DFT results

- BaZn(BO3)F (space group P-6): r2SCAN ρ<sub>calc</sub> 4.89 g/cm3, ΔE vs. competing phases 8 meV atom⁻¹, E<sub>coh</sub> 5.54 eV atom⁻¹
- BiCl (space group C2/m): r²SCAN+D4 ρ<sub>calc</sub> 6.38 g/cm3
- rhombohedral ordered TlI<sub>0.5</sub>Br<sub>0.5</sub> (space group R-3m): r²SCAN+rVV10 ρ<sub>calc</sub> 6.58 g/cm3, ΔE vs. competing phases 28 meV atom⁻¹, E<sub>coh</sub> 2.72 eV atom⁻¹
- tetragonal RaZnCl<sub>4</sub> (space group I4<sub>1</sub>/a): r²SCAN+rVV10 ρ<sub>calc</sub> 4.15 g/cm3, ΔE vs. competing phases -1 meV atom⁻¹, E<sub>coh</sub> 3.63 eV atom⁻¹
- monoclinic ordered GaI<sub>0.5</sub>Cl<sub>3.5</sub> (space group C2): r²SCAN+rVV10 ρ<sub>calc</sub> 2.77 g/cm3, ΔE vs. competing phases 29 meV atom⁻¹, E<sub>coh</sub> 2.79 eV atom⁻¹
- monoclinic Rb<sub>2</sub>NbO<sub>2</sub>(AsO<sub>4</sub>) (space group P2<sub>1</sub>/m): r2SCAN ρ<sub>calc</sub> 4.20 g/cm3, E<sub>coh</sub> 4.98 eV atom⁻¹
- tetragonal NbMo<sub>2</sub>Ge (space group P4<sub>2</sub>/mmc): r2SCAN ρ<sub>calc</sub> 9.52 g/cm3, ΔE vs. competing phases 15 meV atom⁻¹, E<sub>coh</sub> 5.66 eV atom⁻¹, Fermi-level density of states 0.42 per eV per atom
- orthorhombic CsBe<sub>4</sub>(BO<sub>3</sub>)<sub>3</sub> (space group Pnma): r2SCAN ρ<sub>calc</sub> 3.17 g/cm3, ΔE vs. competing phases -5 meV atom⁻¹, E<sub>coh</sub> 6.31 eV atom⁻¹ [lab value: density 3.176 g/cm³ (calculated from X-ray cell, X-ray diffraction)]
- trigonal Na<sub>3</sub>NdBi<sub>2</sub> (space group P-3m1): r²SCAN+rVV10 ρ<sub>calc</sub> 6.14 g/cm3, ΔE vs. competing phases 57 meV atom⁻¹
- orthorhombic Sr<sub>2</sub>HgAs<sub>2</sub> (space group Cmc2<sub>1</sub>): r²SCAN+rVV10 ρ<sub>calc</sub> 6.15 g/cm3, ΔE vs. competing phases -35 meV atom⁻¹, E<sub>coh</sub> 3.22 eV atom⁻¹
- rhombohedral NaCu<sub>4</sub>As<sub>2</sub> (space group R-3m): r²SCAN+rVV10 ρ<sub>calc</sub> 6.38 g/cm3, ΔE vs. competing phases 7 meV atom⁻¹, E<sub>coh</sub> 3.58 eV atom⁻¹, Fermi-level density of states 0.28 per eV per atom
- Pt2Pb (space group I-42d): r²SCAN+rVV10 ρ<sub>calc</sub> 17.75 g/cm3, ΔE vs. competing phases 2 meV atom⁻¹, E<sub>coh</sub> 5.30 eV atom⁻¹, Fermi-level density of states 0.26 per eV per atom
- tetragonal K<sub>2</sub>Ta<sub>2</sub>O<sub>5</sub> (space group P4/mmm): r2SCAN ρ<sub>calc</sub> 6.82 g/cm3, E<sub>coh</sub> 6.12 eV atom⁻¹, Fermi-level density of states 0.253 per eV per atom
- monoclinic NaPbSbS<sub>3</sub> (space group Cm): r²SCAN+rVV10 ρ<sub>calc</sub> 5.15 g/cm3, ΔE vs. competing phases 29 meV atom⁻¹, E<sub>coh</sub> 3.45 eV atom⁻¹
- tetragonal KBrCl (space group I4/mmm): r²SCAN+rVV10 ρ<sub>calc</sub> 2.65 g/cm3, ΔE vs. competing phases 11 meV atom⁻¹, E<sub>coh</sub> 2.76 eV atom⁻¹
- Ni3ZnGaGe (space group P-6m2): r2SCAN ρ<sub>calc</sub> 7.71 g/cm3, ΔE vs. competing phases 27 meV atom⁻¹, E<sub>coh</sub> 3.98 eV atom⁻¹, Fermi-level density of states 0.38 per eV per atom
- orthorhombic Ti<sub>3</sub>ZnN (space group Cmcm): r2SCAN ρ<sub>calc</sub> 5.48 g/cm3, ΔE vs. competing phases -25 meV atom⁻¹, E<sub>coh</sub> 5.07 eV atom⁻¹, Fermi-level density of states 0.66 per eV per atom
- orthorhombic LiSrAs (space group Pnma): r²SCAN+rVV10 ρ<sub>calc</sub> 4.10 g/cm3, ΔE vs. competing phases -68 meV atom⁻¹, E<sub>coh</sub> 3.43 eV atom⁻¹
- LaReSi (space group P4/nmm): r2SCAN ρ<sub>calc</sub> 8.82 g/cm3, E<sub>coh</sub> 5.82 eV atom⁻¹, Fermi-level density of states 0.835 per eV per atom
- tetragonal Li<sub>2</sub>NiH<sub>4</sub> (space group P4/mmm): r2SCAN ρ<sub>calc</sub> 2.24 g/cm3, ΔE vs. competing phases 30 meV atom⁻¹, E<sub>coh</sub> 2.76 eV atom⁻¹, Fermi-level density of states 0.08 per eV per atom
- SrGaN (space group Cmcm): r2SCAN ρ<sub>calc</sub> 4.87 g/cm3, ΔE vs. competing phases 24 meV atom⁻¹, E<sub>coh</sub> 3.86 eV atom⁻¹, Fermi-level density of states 0.17 per eV per atom
- Mg(HCO2)2 (space group P21/c): r2SCAN ρ<sub>calc</sub> 2.09 g/cm3, ΔE vs. competing phases 156 meV atom⁻¹, E<sub>coh</sub> 5.08 eV atom⁻¹
- rhombohedral CsSnCl<sub>3</sub> (cesium tin chloride) (space group R3c): r²SCAN+rVV10 ρ<sub>calc</sub> 3.54 g/cm3, ΔE vs. competing phases 12 meV atom⁻¹, E<sub>coh</sub> 3.35 eV atom⁻¹ [lab value: CsSnCl3 (monoclinic, P21/c): density 3.45 g/cm³ (single crystal, directly measured density)]
- monoclinic Mg<sub>2</sub>InB<sub>3</sub> (space group C2/m): r2SCAN ρ<sub>calc</sub> 4.17 g/cm3, E<sub>coh</sub> 4.19 eV atom⁻¹, Fermi-level density of states 0.269 per eV per atom